Calculated properties

crystal	space group	system	method	remark	net magnetization [μB per atom]	expt.
ordered CrIn0.5Ga0.5O3	Pm	lattice fixed to that of Mo2InGaO6	N12-SX	-	0.6	-
ErMnIr4	F-43m	lattice fixed to that of ErMnCo4	HSE06	-	1.3	-
V3Mo3Ni2	R32	-	HSE06	doubtful: the cell isn't fully relaxed	0.5	-
Na2RuI6	R-3	-	HISS	-	0.2	-
Mn2PtB2	Cmmm	-	HSE06	-	1.7	-
Mn2Pd3Cu	P4/mmm	-	LDA (VWN)	-	0.0	-
TiAlC2	P3m1	lattice fixed to that of WAlC2	r2SCAN	doubtful: two programs disagree under PBEsol	0.2	-
NaFeO6Br	P312	lattice fixed to that of NaFeO6I	LDA+U	-	0.2	-
VPb2Cl6	C2/m	-	rVV10	-	0.3	-
GdSiO	C2/m	uniaxial strain ∥ [11-20]: +2%	SCAN+rVV10	-	0.0	-
L12 Mn3Ge	-	-	LDA	-	1.2	Mn3Ge (D0_22, I4/mmm): saturation moment per atom 0.23 μB (298 K, composition Mn3.4Ge)
BaMnSn	P4/nmm	-	PBEsol	-	0.0	-